First-principles data

PBEsol predicts that a neutral As interstitial in Sr2As in I4/mmm (30-atom cell) has a highest spin moment of any atom of 0.038 Bohr magnetons.

BLYP+SOC predicts that a two-dimensional (2D) nanosheet of Ca2MnI6 in P-31m (layer number N = 1) has a highest spin moment of any atom of 4.317 Bohr magnetons and a maximum absolute local orbital moment of 0.030 Bohr magnetons.

OFR2 gives CoAl2S4 in I4_1/amd (remark: not the ground state) a highest spin moment of any atom of 2.342 Bohr magnetons.

HSE06 gives MgLa2FeO6 in R-3 (remark: doubtful: the run may have ended in a false, metastable or unconverged electronic or spin state) a highest spin moment of any atom of 1.972 Bohr magnetons.

r2SCAN gives BaSrCu6O8 in Immm (remark: doubtful) a highest spin moment of any atom of 0.570 Bohr magnetons and a BaCu3O4–SrCu3O4 mixing energy (Cmmm endmembers as reference) of 2.733 meV/atom.

r²SCAN+rVV10 gives NiRhF6 in R-3 a highest spin moment of any atom of 1.806 Bohr magnetons.

HSE06 gives a (11-20)-oriented Co3AgCu2 surface in P3m1 (7.7-Å-thick slab) (remark: doubtful: the run may have ended in a false, metastable or unconverged electronic or spin state) a highest spin moment of any atom of 2.188 Bohr magnetons.

BEEF-vdW predicts that UPt in Cmcm (remark: doubtful: this method may have relaxed the cell to another structure than the given one) has a highest spin moment of any atom of 1.222 Bohr magnetons.